DFT results

According to rev-vdW-DF2, atomic O on the Al/Rh-terminated RhAl(110) surface (1.3 O atoms/nm², most stable site) has an O z-coordinate relative to the top atoms of the clean slab (positive towards vacuum) of 1.03 Å, a shortest O–Al distance of 1.81 Å and a partial charge on O from Bader analysis of -1.44 e.
According to ωB97M-V//ωB97X-D3(BJ), the gas-phase dissociative electron attachment e⁻ + MoF5(hmds) → MoF4(hmds)⁻ + F (hmds: bis(trimethylsilyl)amido) (remark: not checked against measurements) has an E_th (thermochemical, 0 K) of 0.39 eV.
At the DD-r2SCAN level, interstitial O (Oᵢ) in cubic Y₂O₃ (net spin 0 μB at charge +2 and 1 μB at charge +1) (remark: such values missed their lab check) shows an energy released on relaxing charge state +1 from the equilibrium geometry of charge state +2 to its own of 4.64 eV.
At the r2SCAN ΔSCF on r2SCAN+rVV10 geometries level, an N atom (in N2; bonded to N) of reacted N2O (split into N2 (on Pt) and O (on Pt)) on bare Pt(111) surface (coverage 0.94 per nm²) (remark: other products may be lower) shows a N 1s BE (vs. E_F, one-point calibration to experiment) of 399.39 eV.
According to RPBE at r2SCAN's lattice, the Ti–N complex (Ti_{Hf}–N_{O}) in ZrHfO₄ (No. 7) (polar orthorhombic phase, Hf and Zr in alternate (001) planes, charge +3, at a 3-fold site of O, C1 symmetry) has a ⟨d(N–O)⟩ over 2 O neighbors of the defect N of 1.453 Å.
According to PBEsol, the solute Ru on the (111) surface of Ir (Fm-3m) (unreconstructed, with the B step (close-packed, with a triangular microfacet), on the vicinal (332) surface with terraces 12.5 Å wide, one Ru per 8.1 Å of step, with Ru attached to the step as an adatom) has a height h above the ideal (unrelaxed) step edge of -0.12 Å, an in-plane offset Δx from the unrelaxed step edge in the step-down direction of 2.12 Å and a d_min(Ru-Ir) of 2.50 Å.
At the ωB97M-V//r2SCAN+rVV10 level, the etch reaction CuCl(s) + H2O(g) → Cu(OH)(g) + HCl(g) of bulk crystalline CuCl (F-43m) (remark: only r2SCAN+rVV10 has a lab check's verdict) shows a ΔE_overall per atom removed of 3.72 eV.
According to ωB97M-V//ωB97X-D3(BJ), the gas-phase dissociation VEt4⁻ → VEt3⁻ (rearranged) + C2H5 (remark: not checked against measurements) has a dissociation energy at 0 K of 2.60 eV.
At the ωB97M-V/SMD//B3LYP-D4 level, the intermediate in the aqueous oxidation of the Si-Si bond of SiF3-SiH2CH3 (a cluster model of carbon-doped silicon) by HO2⁻ (3 further explicit waters, etchant at 1 mol/L, multistep oxidation; at this point: adduct) shows a WBI of the Si–Si bond to the leaving group of 0.85, an IAO partial charge of the central Si of 1.63 e, a q_IAO(leaving Si) of 0.52 e and a Wiberg bond order (WBO) of the new silicon–oxygen bond of 0.55.
At the r2SCAN level, Ir substituting for In (Ir_{In}) in AlInP₂ (No. 115) shows a nearest-neighbour Ir–P distance, charge state +2 of 2.29 Å, a displacement of Ir from the lattice site in charge state +2 of 0.01 Å, a nearest-neighbour Ir–P distance, charge state +1 of 2.31 Å and a displacement of Ir from the lattice site in charge state +1 of 0.01 Å.
At the DD-PBE0 on HSE06 geometries level, the Si–O complex (Si_{Al}–O_{N}) in wurtzite AlN (No. 186) (charge +1, spin 1/2, about Cs symmetry, nucleus: Al with 4 N at 1.88 to 1.91 Å, 2.99 Å from the atom with the most spin, mean of 2 alike) (remark: this charge is never the stable one; the isotropic part lacks core polarization) shows a ²⁷Al isotropic hyperfine coupling constant of 5.69 MHz and an axial part b of the aluminum-27 hyperfine interaction (A∥ = A_iso + 2b) of 1.14 MHz.
According to HISS, a vacancy on the Ga site near the interface of Si₃N₄ on both polar surfaces of Al₀.₂₅Ga₀.₇₅N (0.7 Å into the Al0.25Ga0.75N from interface 1, the metal face, (0001), of Al0.25Ga0.75N against Si3N4, at a site bonded to 4 N) (remark: one site in one model; a metastable level in HSE06; includes a wider rearrangement of the stack; the same calculation in HSE06 missed its lab check) has a defect transition level (+2/+1) above E_V of Al₀.₂₅Ga₀.₇₅N of 1.23 eV and a defect transition level (+1/0) above E_V of Al₀.₂₅Ga₀.₇₅N of 2.65 eV.
According to r2SCAN, As on Si's site next to interstitial Si in diamond cubic Si (Fd-3m) (net spin 1 μB at charge +2 and 0 μB at charge +1, in a metastable form at charge +1) (remark: one charge is never the lowest (negative U); it has rearranged away from the named sites; the pair isn't bound at some charges; such values missed their lab check) has a full width at half maximum of the emission band at 0 K for electron capture at charge +2 of 0.11 eV.
At the LAK on r2SCAN geometries level, a Ga atom (bonded to 4 O; 3.39 Å from the defect) (the lower in coupling of 2 such) at interstitial H (charge -1; as a hydroxyl; nearest metals Ga at 2.4 Å, Ga at 2.6 Å, Ga at 3.0 Å, Ga at 3.4 Å and Ga at 3.4 Å) in amorphous form of Ga₂O₃ (remark: such values missed their lab check; a learned potential made the glass; metals trap two of the electrons; includes a lasting rearrangement of the glass) shows a NQCC C_Q for Ga-71 of -20.2 MHz.
According to transition-state theory on rev-vdW-DF2//r2SCAN+rVV10, the reaction O-Y(C5H5)2* + O3 → O-Y(C5H5)(C5H5O3)* (oxidant's insertion; following O-H* + YCp3 → O-Y(C5H5)2* + CpH; the grafted Y is bonded to one O and one OH of the surface) on hydroxylated (101) surface of α-cristobalite SiO₂, 4.9 OH nm⁻², all single silanols (1.63 nm² cell) (remark: not checked against measurements; one determinant describes ozone poorly) has a base-10 logarithm of the per-site rate (s⁻¹, per free site) of barrier crossing from the gas at 1 Torr and 200 °C of 4.7, a base-10 logarithm of the per-site rate (s⁻¹, per free site) of barrier crossing from the gas at 1 Torr and 300 °C of 4.0, a base-10 logarithm of the per-site rate (s⁻¹, per free site) of barrier crossing from the gas at 1 Torr and 400 °C of 3.6, a log k (base 10, s⁻¹) referenced to the adsorbed state, T = 100 °C of 9.6, a log k (base 10, s⁻¹) referenced to the adsorbed state, T = 200 °C of 10.0 and a log k (base 10, s⁻¹) referenced to the adsorbed state, T = 300 °C of 10.3.
According to HSE06, Ga-vacancy defect near the interface of a pseudomorphically strained Al₀.₂₅Ga₀.₇₅N epilayer on GaN(0001) (4.2 Å into the GaN from interface 2, the N face, (000-1), of GaN against Al0.25Ga0.75N, at a site bonded to 4 N) (remark: one site in one model; the defect moves or rebonds away from this site) has a spin-only total magnetic moment of the supercell, charge state +2 of 1 μ_B, a shortest N···N separation across the vacancy, charge state +2 of 1.42 Å and a highest Hirshfeld atomic spin density, on N, q = +2 of 0.42 μ_B.
According to PBEsol on HSE06 geometries, the Nb–Lu complex (Nb_{Hf}–Lu_{Hf}) in monoclinic HfO₂ (No. 14) (charge -1, spin 1/2, about C1 symmetry) has a spin population summed over all Hf atoms of 0.08 electrons, a spin population summed over all Lu atoms of 0.00 electrons, a spin population summed over all Nb atoms of 0.68 electrons and a spin population summed over all O atoms of 0.24 electrons.
According to transition-state theory with Eckart tunneling on ωB97M-V//ωB97X-D3(BJ), the gas-phase abstraction reaction of Cl atoms with Ti(CH₃)Cl₃ to give Ti(CH₂)Cl₃ and HCl (remark: not checked against measurements) has a log₁₀ of the rate coefficient in cm³ molecule⁻¹ s⁻¹ at 100 °C in the high-pressure limit of -12.2, a log₁₀ of the rate coefficient in cm³ molecule⁻¹ s⁻¹ at 200 °C in the high-pressure limit of -12.1, a log₁₀ of the rate coefficient in cm³ molecule⁻¹ s⁻¹ at 300 °C in the high-pressure limit of -12.0 and a log₁₀ of the rate coefficient in cm³ molecule⁻¹ s⁻¹ at 400 °C in the high-pressure limit of -11.9.
According to PBEsol on HSE06 geometries, the Mg–Ge complex (Mg_{Zr}–Ge_{Zr}) in monoclinic ZrO₂ (No. 14) (charge -1, spin 1/2, about C1 symmetry, nucleus: Mg with 6 O at 2.07 to 2.32 Å, part of the defect, 2.91 Å from the atom with the most spin) (remark: this charge is never the stable one; the isotropic part lacks core polarization) has an A_iso(²⁵Mg) of 0.09 MHz and an axial component b of the ²⁵Mg hyperfine tensor (A_∥ = A_iso + 2b) of -0.16 MHz.
According to rev-vdW-DF2, an ordered monolayer of the thiol C11H22S (R-SH → RS* + H*, R = undec-10-enyl, H* on a surface anion) on bare GaN(10-10) (4.06 molecules per nm², 2 per cell) (remark: this kind of calculation missed its lab check; such tilts were far too large) has a mean θ_tilt (tail axis to surface normal) of 45 deg.
At the r2SCAN level, O_As substitutional defect at a 90° Shockley partial with As core in BAs (No. 216) (Burgers vector 1/6⟨112⟩, line along ⟨110⟩, glide plane (111), core structure: glide set, with the double-period reconstruction, one defect per 13.5 Å of line) shows an O nearest-neighbour distance at the dislocation core (q = -1) of 1.42 Å, a net atomic charge of O at the dislocation core from Löwdin population analysis, charge state -1 of -0.43 e, a distance from the dislocation core center to the most stable site, q = -1 of 1.2 Å and an excess Voronoi volume of its most stable site in the clean dislocation core, for charge state -1 of 10.3 %.
At the RPBE//rev-vdW-DF2 level, the reaction Ru(Me-amd)2(CO)2* → Ru(CH3NC(CH3)NCH2)(Me-amd)(CO)2* + H* on Al-terminated RuAl(100) precovered with 1.9 Me-amd per nm² (1.61 nm² cell, Me-amd: N,N'-dimethylacetamidinate) (remark: any barrier to entering the layer is left out) shows a transition-state energy referenced to the vapor-phase reactant of 2.73 eV.
At the ωB97M-V//ωB97X-D3(BJ) level, the bimolecular gas-phase exchange Al(CH₃)₂Cl + TiCl₄ → Al(CH₃)Cl₂ + Ti(CH₃)Cl₃ (remark: not checked against measurements; the saddle lies below the separated products; part of the path wasn't followed, so the barrier may be higher) shows an activation enthalpy ΔH‡ at 298 K relative to separated reactants (singlet pathway) of -8.3 kJ mol⁻¹.
At the r2SCAN level, a Si dangling bond (backed by two O and one Si) near the interface of SiO2 on Si(110) (1.4 Å into the amorphous SiO2 from interface 1, total charge 0, reaction: Si• + NH3 → Si-NH2 + H) (remark: one path at one site in one model; the bonds that change differ from those named; the released atom ends up bonded, not free; only one step of a longer route, starting from an intermediate; not checked against measurements) shows a transition-state energy relative to the isolated neutral dangling bond and gas-phase NH₃ of 0.28 eV.